We ran r2SCAN molecular dynamics on one impact of a neutral 25 eV Ar atom on bare Ru(0001) surface (incident along the normal, on a line that passes 1.49 Å from Ru at the top and 1.54 Å from Ru at the top, slab at 0 K, depths below the host's highest atom, negative above it) (remark: one trajectory, not a mean) and found that its potential energy gain after 1.2 fs is -0.03 eV, its potential energy gain after 7.1 fs is 0.01 eV, its potential energy gain after 13 fs is 0.37 eV, its potential energy gain after 19 fs is 1.80 eV, its potential energy gain after 25.4 fs is 7.21 eV and its potential energy gain after 31.9 fs is 16.02 eV.